Computed values

DFT-r2SCAN run on zirconium osmium phosphide ZrOsP (#189) finished: atomic volume = 15.3 Å3/atom
r2SCAN+rVV10 run on cesium scandium iodide Cs₃Sc₂I₉ (#194) finished: density = 4.52 g/cm^3, E_hull (compound itself excluded from the hull) = -20 meV atom⁻¹, cohesion energy = 3.32 eV per atom
r2SCAN+rVV10 run on Zn₃(AsO₄)₂·8H₂O (#12) finished: formation enthalpy = -1.26 eV per atom
DFT-PBE run on barium molybdenum phosphide BaMo₃P₃ (#176) finished: formation enthalpy = -0.56 eV per atom